DFT results

Cu3IrLa2Sn4 in P-4m2, tetragonal; r2SCAN; 5d-projected electron count per La site in the occupied bands 2.2; La 5d-band center vs. EF (occupied states) -2.37 eV; 4f-projected electron count per La site in the occupied bands 0.2; La 4f-band center vs. EF (occupied states) -1.68 eV; 5d-projected electron count per Ir site in the occupied bands 8.2; Ir 5d-band center vs. EF (occupied states) -2.43 eV
alpha-AlF6Na3; r2SCAN; 3p-projected electron count per Al site in the occupied bands 0.5; occupied Al 3p band centre relative to the VBM -2.59 eV; 2p-projected electron count per F site in the occupied bands 5.7; occupied F 2p band centre relative to the VBM -1.25 eV
MgPd6Te2 in P-62m, hexagonal; r2SCAN; worst-axis ρ0λ 21.7 ×10⁻¹⁶ Ω m²
K3NaO9Re2 in P63/mmc, hexagonal; r2SCAN; shortest Re–O bond length 1.76 Å; shortest Na–O bond length 2.32 Å; shortest K–O bond length 2.81 Å
Al4Pt2V in R-3m, rhombohedral; r2SCAN; vanadium 3d density of states at the Fermi energy per eV per vanadium atom 1.10; platinum 5d density of states at the Fermi energy per eV per platinum atom 0.15; aluminum 3p density of states at the Fermi energy per eV per aluminum atom 0.20
Al2Ca8In in Immm, orthorhombic; r2SCAN; bulk modulus 27.7 GPa
PtO2N2 in R-3m; r2SCAN+rVV10 shifted to the HSE06 gap; RI at 589 nm (polarization ⊥ c) 2.35; refractive index for 589 nm light polarised parallel to the c-axis 1.95
C14H11N3S in C2, monoclinic; r2SCAN+rVV10 shifted to the HSE06 gap; index of refraction at 48° to the a-axis for a wavelength of 589 nm 1.94; refractive index along the b axis at 589 nm 1.95; n (λ = 589 nm, E at 17° to c) 2.04
Ca2MgCu2 in C2/c; r2SCAN; 44 component of the elastic stiffness tensor in Voigt notation 18.3 GPa; 55 component of the elastic stiffness tensor in Voigt notation 24.4 GPa; 66 component of the elastic stiffness tensor in Voigt notation 18.4 GPa; 15 component of the elastic stiffness tensor in Voigt notation -8.2 GPa; 25 component of the elastic stiffness tensor in Voigt notation -1.3 GPa; 35 component of the elastic stiffness tensor in Voigt notation 3.9 GPa
C13H18N4O2S in P-1, triclinic; r2SCAN+rVV10; average volume per atom 9.4 Å^3/atom
AlPSe in C2/m, monoclinic; r2SCAN + SOC; r²SCAN bandgap including SOC 0.84 eV
C4H14F4N2Si in P21/c; r2SCAN+rVV10; effective mass of holes in a direction inclined at 8° to [10−1] 1.7 m_e; effective mass of holes in a direction inclined at 2° to [101] 6.1 m_e; hole effective mass along the b axis 6.3 m_e